{"formula": "Cd3S2Te", "sg": "P3m1", "xc": "CHGNet 0.3.0 (machine-learned potential)", "minimum optical phonon frequency ω_min at the Γ point (imaginary modes negative) [cm-1]": 21.69}
{"formula": "Ni3TeO6", "sg": "R3", "xc": "DFT-PBEsol", "remark": "doubtful: the gap is so narrow that the bands may be inverted", "effective mass of electrons [mₑ]": 0.46}
{"formula": "B2 IrAl", "sg": "Pm-3m", "case": "external pressure of 8 GPa", "xc": "DFT-PBE", "average volume per atom [Å3/atom]": 13.3}
{"formula": "WSnSe4", "case": "sheet", "xc": "PW91", "electronic DOS in a window of about ±0.2 eV centered on the Fermi energy [states/eV per atom]": 0.448}